1. O-precovered (13.7 nm⁻²), Al-terminated θ-CuAl$_2$(001) with adsorbed HCl, cell cross-section 1.46 nm^2: optB88-vdW//rev-vdW-DF2 (remark: the same calculation in rev-vdW-DF2 missed its lab check on clean surfaces; the surface itself rearranges; the layer rearranges into a lower form than its reference; an adsorbed state may be short-lived; the layer has a lower arrangement that the search missed; may include a further rebuilding of the surface; it binds differently on the clean surface) ΔE$_{ads}$ relative to the clean surface (positive = weaker adsorption) 0.43 eV
2. one Au atom on suspended single-layer 1H-MoTe$_2$ containing one Mo vacancy: r2SCAN+rVV10 (remark: this method missed its lab check) binding energy at the most stable site, relative to the free atom (positive = bound) 4.30 eV, energy of the transition state for crossing the sheet, with the free atom as zero -1.84 eV, energy relative to bulk Au at its deepest site -0.48 eV, saddle-point energy for Au permeation through the sheet, relative to bulk Au 1.97 eV, energy relative to an adatom on the pristine sheet at its deepest site -2.90 eV, energy at the through-sheet saddle point with respect to an adatom on the defect-free sheet -0.45 eV
3. the gas-phase reaction MoO2Br2 + B(OH)(OSiH3)2 → MoO2(OB(OSiH3)2)Br + HBr, second reactant: a molecular model of boron's hydroxyl; surface modeled: silica: ωB97X-D3(BJ) S(products) − S(reactants) at 298 K and 1 bar -24.2 J/(mol K), zero-point vibrational energy contribution to the heat of reaction -13.2 kJ mol⁻¹
4. hafnium incorporated at one Si lattice site 1.9 Å beneath the NbSi$_2$(10-12) surface (Si-terminated): RPBE on rescaled rev-vdW-DF2 geometries (remark: the same calculation in rev-vdW-DF2 missed its lab check on pure metals) Hf_Si defect formation energy with chemical potentials from solid Hf and solid Si 1.62 eV, segregation energy relative to the equivalent site 4.1 Å below the surface (negative if this site is favored) 0.10 eV
5. melt-quenched amorphous InGaZnO$_4$ (quench rate 3 K/ps), O atom (bonded to 1 In, 1 Ga and 1 Zn; 3.36 Å from the defect) at an O vacancy (charge 0; the missing O was bonded to 2 In and 1 Ga; nearest metals Ga at 1.5 Å, In at 1.8 Å, In at 2.4 Å, Zn at 3.2 Å and Zn at 3.2 Å): HSE06 on r2SCAN geometries (remark: such values missed their lab check; a learned potential made the glass) ¹⁷O QCC (C_Q) 5.30 MHz
6. amorphous SiO$_2$ film surface with an areal OH density of 4.1/nm², bis(acetylacetonato)dicarbonylruthenium adsorbed on a full inhibitor layer of acetic acid (bound by AcOH + OH* → C2H3O2* + H2O; 3.4 per nm²), simulation cell cross-section 1.45 nm²: transition-state theory on ωB97M-V//r2SCAN+rVV10 (remark: not checked against measurements; crowded by its periodic images; one patch of a glass that a learned potential made; the slab has a lower form; with estimated vibrations) Arrhenius activation energy E$_a$,des for desorption of the intact molecule, T = 250 °C 1.08 eV, common logarithm of k$_{des}$ in s⁻¹ for the molecularly adsorbed species leaving intact at 150 °C 5.8, common logarithm of k$_{des}$ in s⁻¹ for the molecularly adsorbed species leaving intact at 250 °C 8.3, common logarithm of k$_{des}$ in s⁻¹ for the molecularly adsorbed species leaving intact at 350 °C 10.0
7. Ti(CH$_3$C(CH$_2$)CH$_3$)F$_3$* → TiF$_3$* + CH$_3$C(CH$_2$)CH$_3$* on the Al-terminated Al$_3$Ti(110) surface: r2SCAN+rVV10//rev-vdW-DF2 (remark: this method puts whole depositions too far uphill; may include the slab's own magnetism) energy of reaction with all species adsorbed separately 0.40 eV
8. Si, substitutional Be, charge -2, Td symmetry, local vibrational mode: the only one, 3-fold degenerate: r2SCAN KE(defect Be)/KE(mode) 0.78, squared amplitude of the normalized mass-weighted eigenvector on a Si atom 2.21 Å from the defect Be, largest of 4 such values 0.05, 2nd highest kinetic energy distribution (KED) fraction among the 4 silicon atoms 2.21 Å from the defect's beryllium 0.05, 3rd largest fractional contribution to the mode kinetic energy among the 4 Si neighbors 2.21 Å away from the Be of the defect 0.05, 4th largest fractional contribution to the mode kinetic energy among the 4 Si neighbours 2.21 Å away from the Be of the defect 0.05
9. reactant complex (RC) of the oxidative addition Mo(CO)5(g) + SiH2Cl2(g) → MoH(SiHCl2)(CO)5(g), S = 0: PBE0-D3(BJ)//ωB97X-D3(BJ) (remark: not checked against measurements) H$_{rel}$ (298 K, separated reactants as zero) -61.4 kJ mol⁻¹
10. amorphous Al2O3 with 7.2 OH per nm², reaction C2H5S* + H* → EtSH at a full inhibitor layer of ethanethiol (bound by EtSH + OH* → C2H5S* + H2O; 4.5 per nm²), 1.11 nm² cell: transition-state theory on optB88-vdW//r2SCAN+rVV10 (remark: r2SCAN+rVV10 missed its lab check on layers' densities and losses; an unconfirmed saddle; one patch of a glass that a learned potential made; the slab has a lower form; with estimated vibrations) log10 of the site-normalised net rate (s⁻¹) at 150 °C, parallel reactions not considered -5.4, log10 of the site-normalised net rate (s⁻¹) at 250 °C, parallel reactions not considered -1.0, log10 of the site-normalised net rate (s⁻¹) at 350 °C, parallel reactions not considered 1.9, log10 of the site-normalised net rate (s⁻¹) at 450 °C, parallel reactions not considered 3.9
11. Ca-Tl compound CaTl$_3$ (Pm-3m), r2SCAN lattice parameters and atomic positions: LAK + Boltzmann transport with a constant mean free path (remark: the same calculation in r2SCAN missed its lab check) weak-field ordinary Hall coefficient at 295 K -1.30 ×10⁻¹⁰ m³/C
12. wurtzite Al$_{0.67}$Sc$_{0.33}$N with 16.7% Ga on the cation sublattice, -1% biaxially strained (0001) film, disorder represented by a single Al$_{24}$Sc$_{16}$Ga$_8$N$_{48}$ SQS, concerted polarization flip through the flat-layered hexagonal structure: r2SCAN ½ΔP on switching, c-axis component 119.2 μC cm⁻²
13. H$_3$PO$_4$-induced Si–O scission of Si(NH$_2$)$_3$-OSiH$_3$ (SiON cluster model) in water, 3 extra explicit H2O, [etchant] = 1 M, associative pathway: r2SCAN-D4/SMD//B3LYP-D4 (remark: this method missed its lab check; in ωB97M-V/SMD it lies below a neighboring minimum, so is no barrier from that side) G$_{rel}$ of the 2nd TS (2 H transfers, T = 25 °C, zero at isolated reactants) -3.3 kJ mol⁻¹
14. the reaction Al(EtCp)(CH3)2* → Al(CH3)2* + (EtCp)* on Al/Ir-terminated IrAl(110): r2SCAN+rVV10//rev-vdW-DF2 (remark: the same calculation in rev-vdW-DF2 missed its lab check) E$_a$ from the adsorbed reactant 0.80 eV, E$_a$,app (from the gas-phase reactant) -2.94 eV
15. Ag4 cluster on Cu(111), lowest-energy geometry found, no chemical reaction with the support: r2SCAN+rVV10 (remark: this method missed its lab check) cluster binding energy per atom vs. separated adatoms on the surface (positive = bound) 0.14 eV, detachment energy of one atom to an isolated adatom 0.28 eV, formation energy per metal atom (reference: bulk metal) 0.30 eV, cohesive energy per atom of the adsorbed cluster, including its bonding to the surface, vs. free atoms (positive = bound) 2.87 eV, energy required to break up into separate 2- and 2-atom clusters on the surface 0.35 eV
16. gaseous ZnHEt, name: ethylhydridozinc: PBE0-D3(BJ)//ωB97X-D3(BJ) (remark: not checked against measurements) VIE 9.22 eV, AIE 8.65 eV